Simulation summary

Calculations on a free-standing 0.71 nm thick (111) film of Au [Fm-3m] (3 atomic layers, with 6.8 O atoms/nm² adsorbed in an ordered layer on the top face, 300 K, current along [10-1], by projection on atomic spheres) with r2SCAN (remark: partly reconstructed from the ideal cut; the adsorbed layer is unstable against desorbing as molecules) yield a proportion of the total ballistic conductance G_bal in the oxygen adlayer of 8.6 %, a G_layer/G_total (ballistic, layer 1 from the top) of 21.3 %, a G_layer/G_total (ballistic, layer 2 from the top) of 32.7 % and a G_layer/G_total (ballistic, layer 3 from the top) of 37.4 %.
Calculations on an unsupported Ø 0.97 nm nanowire with [110] axial orientation, made of tetragonal Al₃Hf [I4/mmm] (TiAl3-type D0_22 lattice, Al₁₈Hf₆ per 24-atom wire period, temperature 300 K, current along the axis, atom-projected onto spheres) with r2SCAN yield a fraction of the ballistic conductance carried by undercoordinated atoms of 83.0 %.
With r2SCAN, we obtain for a freestanding 0.41-nm-thick (100)-oriented thin film of tetragonal Ta₂Si [I4/mcm] (4 atomic layers thick, Si-terminated top and bottom, current in the [001] direction at 300 K, site-projected within atomic spheres) a ballistic conductance projected onto layer 1 from the top (Si), normalised to the total of 11.4 % and a ballistic conductance projected onto layer 2 from the top (Ta), normalised to the total of 38.6 %.
Calculations on a free-standing 3 nm thick (010) film of NiSi [Pnma] (18 atomic layers, with 3.5 H atoms/nm² adsorbed in an ordered layer on the top face, 300 K, current along [100], by projection on atomic spheres) with r2SCAN yield a fraction of the ballistic conductance carried by layer 12 from the top (Ni/Si) of 5.7 %, a fraction of the ballistic conductance carried by layer 13 from the top (Ni/Si) of 5.6 %, a fraction of the ballistic conductance carried by layer 14 from the top (Ni/Si) of 5.4 %, a fraction of the ballistic conductance carried by layer 15 from the top (Ni/Si) of 5.3 %, a fraction of the ballistic conductance carried by layer 16 from the top (Ni/Si) of 5.3 % and a fraction of the ballistic conductance carried by layer 17 from the top (Ni/Si) of 5.6 %.
With r2SCAN, we obtain for an unsupported Ø 0.87 nm nanowire with [0001] axial orientation, made of hexagonal NbSi₂ [P6₂22] (wire stoichiometry Nb₉Si₁₈, 27-atom 1D unit cell, axial current, 300 K, resolved by projection on spheres around the atoms) (remark: partly reconstructed from the ideal cut; magnetic here, unlike the bulk, perhaps spuriously; functionals differ widely on its moments; another spin state competes; another spin state is nearly tied, and may conduct very differently; very sensitive to the Fermi level) a fraction of the ballistic conductance carried by undercoordinated atoms of 88.0 %.
Calculations on a freestanding 2.84-nm-thick (111)-oriented thin film of cubic Al₂Sc [Fd-3m] (conduction along [10-1] at 300 K, partitioned by atomic-sphere projection weights, slab of 25 atomic layers cleaved to leave Al 1.64 Å above the underlying Sc plane on each face) with r2SCAN yield a ballistic conductance projected onto layer 13 from the top (Al), normalised to the total of 1.9 %.
With r2SCAN, we obtain for a freestanding 1.61-nm-thick (10-10)-oriented thin film of hexagonal TaSi₂ [P6₂22] (23-layer slab, Si-terminated on both sides, outermost Si–Si interlayer spacing 0.66 Å before relaxation, transport along [1-210] at 300 K, projected onto atomic spheres) a ballistic conductance projected onto layer 13 from the top (Si), normalised to the total of 1.0 %, a ballistic conductance projected onto layer 14 from the top (Si), normalised to the total of 0.7 %, a ballistic conductance projected onto layer 15 from the top (Ta), normalised to the total of 13.4 %, a ballistic conductance projected onto layer 16 from the top (Si), normalised to the total of 0.9 %, a ballistic conductance projected onto layer 17 from the top (Si), normalised to the total of 1.5 % and a ballistic conductance projected onto layer 18 from the top (Ta), normalised to the total of 7.2 %.
Calculations on a freestanding 1.1-nm-thick (100)-oriented thin film of tetragonal CuAl₂ [I4/mcm] (11 atomic layers, Al termination on both faces, as-cut d12 = 1.09 Å to the subsurface Al layer, ordered O overlayer on the top face, coverage 3.5 atoms nm⁻², T = 300 K, I ∥ [001], atomic-sphere projection) with r2SCAN (remark: partly reconstructed from the ideal cut) yield a proportion of the total ballistic conductance G_bal in the oxygen adlayer of 2.3 %, a ballistic conductance projected onto layer 1 from the top (Al), normalised to the total of 3.7 %, a ballistic conductance projected onto layer 2 from the top (Al), normalised to the total of 3.8 %, a ballistic conductance projected onto layer 3 from the top (Cu), normalised to the total of 16.5 %, a ballistic conductance projected onto layer 4 from the top (Al), normalised to the total of 6.3 % and a ballistic conductance projected onto layer 5 from the top (Al), normalised to the total of 7.8 %.
With r2SCAN, we obtain for a freestanding 1.11-nm-thick (10-11)-oriented thin film of hexagonal Ti [P6₃/mmc] (10-atomic-layer slab, both surfaces Ti-terminated and cut 0.37 Å above the next layer, T = 300 K, transport along [1-210], projected onto atomic spheres) (remark: magnetic here, unlike the bulk, perhaps spuriously; functionals differ widely on its moments) a G_layer/G_total (ballistic, layer 1 from the top) of 8.9 %, a G_layer/G_total (ballistic, layer 2 from the top) of 12.2 %, a G_layer/G_total (ballistic, layer 3 from the top) of 8.8 %, a G_layer/G_total (ballistic, layer 4 from the top) of 9.3 % and a G_layer/G_total (ballistic, layer 5 from the top) of 10.8 %.
With r2SCAN, we obtain for a freestanding 0.83-nm-thick (110)-oriented thin film of cubic PtAl₂ [Fm-3m] (4 atomic layers thick, [1-10] transport at 300 K, states projected onto atom-centered spheres) a fraction of the ballistic conductance carried by layer 1 from the top (Al/Pt) of 25.5 % and a fraction of the ballistic conductance carried by layer 2 from the top (Al/Pt) of 24.5 %.
Calculations on a freestanding 1.17-nm-thick (10-10)-oriented thin film of hexagonal Ru [P6₃/mmc] (10 atomic planes, Ru termination top and bottom with bulk-truncated d12 = 0.78 Å, ordered F adsorption on the top side, coverage 8.7 atoms/nm², 300 K, I ∥ [1-210], site-projected within atomic spheres) with r2SCAN (remark: magnetic here, unlike the bulk, perhaps spuriously; functionals differ widely on its moments) yield a G_layer/G_total (ballistic, layer 6 from the top) of 8.3 %, a G_layer/G_total (ballistic, layer 7 from the top) of 7.9 %, a G_layer/G_total (ballistic, layer 8 from the top) of 9.3 %, a G_layer/G_total (ballistic, layer 9 from the top) of 11.5 % and a G_layer/G_total (ballistic, layer 10 from the top) of 11.1 %.
With r2SCAN, we obtain for a freestanding 1.1-nm-thick (100)-oriented thin film of cubic TaN [Fm-3m] (5 atomic layers thick, [011] transport at 300 K, states projected onto atom-centered spheres) a fraction of the ballistic conductance carried by layer 1 from the top (Ta/N) of 20.3 %, a fraction of the ballistic conductance carried by layer 2 from the top (Ta/N) of 21.1 %, a fraction of the ballistic conductance carried by layer 3 from the top (Ta/N) of 18.9 %, a fraction of the ballistic conductance carried by layer 4 from the top (Ta/N) of 18.9 % and a fraction of the ballistic conductance carried by layer 5 from the top (Ta/N) of 20.7 %.
Calculations on a freestanding 1.12-nm-thick (111)-oriented thin film of cubic OsAl [Pm-3m] (13 atomic layers thick, Al-terminated top and bottom, current in the [10-1] direction at 300 K, site-projected within atomic spheres) with r2SCAN yield a ballistic conductance projected onto layer 7 from the top (Al), normalised to the total of 0.2 %.
With r2SCAN, we obtain for a freestanding 1.2-nm-thick (10-10)-oriented thin film of hexagonal Al₃Ir [P6₃/mmc] (10 atomic layers thick, Al-terminated top and bottom, current in the [1-210] direction at 300 K, site-projected within atomic spheres) (remark: partly reconstructed from the ideal cut) a ballistic conductance projected onto layer 7 from the top (Al), normalised to the total of 2.4 %, a fraction of the ballistic conductance carried by layer 8 from the top (Al/Ir) of 14.4 %, a fraction of the ballistic conductance carried by layer 9 from the top (Al/Ir) of 15.6 % and a ballistic conductance projected onto layer 10 from the top (Al), normalised to the total of 7.8 %.
Calculations on a free-standing 0.74 nm diameter [0001] nanowire of Re [P63/mmc] (13 atoms per repeat, 300 K, current along the wire, by projection on atomic spheres) with r2SCAN (remark: magnetic here, unlike the bulk, perhaps spuriously) yield a fraction of the ballistic conductance carried by undercoordinated atoms of 96.0 %.
Calculations on a freestanding 1.19-nm-thick (110)-oriented thin film of orthorhombic ZrSi₂ [Cmcm] (20-layer slab, Si-terminated on both sides, outermost Si–Si interlayer spacing 0.37 Å before relaxation, transport along [001] at 300 K, projected onto atomic spheres) with r2SCAN yield a ballistic conductance projected onto layer 1 from the top (Si), normalised to the total of 7.2 %, a ballistic conductance projected onto layer 2 from the top (Si), normalised to the total of 4.2 %, a ballistic conductance projected onto layer 3 from the top (Si), normalised to the total of 5.9 %, a ballistic conductance projected onto layer 4 from the top (Zr), normalised to the total of 8.6 %, a ballistic conductance projected onto layer 5 from the top (Zr), normalised to the total of 10.0 % and a ballistic conductance projected onto layer 6 from the top (Si), normalised to the total of 2.3 %.